DFT results

zinc and hafnium co-doped GaN, hexagonal BN-like polymorph with planarity enforced, 16.7% and 16.7% of cation sites respectively, clamped to the wurtzite phase's (0001) plane at 0% biaxial strain, one quasi-random Ga32Zn8Hf8N48 cell | r²SCAN+rVV10 | mean net Bader charge of Ga: 1.68 e | mean net Bader charge of Zn: 1.11 e | mean net Bader charge of Hf: 2.35 e | mean net Bader charge of N: -1.70 e
rock-salt GaN co-doped with 4.17 at.% Li and 4.17 at.% P (cation basis), stress-free, one quasi-random Ga44Li2P2N48 cell | r²SCAN+rVV10 | mean net Bader charge of Ga: 1.75 e | mean net Bader charge of P: 3.22 e | mean net Bader charge of Li: 0.89 e | mean net Bader charge of N: -1.77 e
layered hexagonal (held flat) GaN with Ca on 16.7% of the cation sites and Nb on 8.33% of the cation sites, stress-free, one quasi-random Ga36Ca8Nb4N48 cell | r²SCAN+rVV10 | mean net Bader charge of Ga: 1.66 e | mean net Bader charge of Ca: 1.43 e | mean net Bader charge of Nb: 2.37 e | mean net Bader charge of N: -1.68 e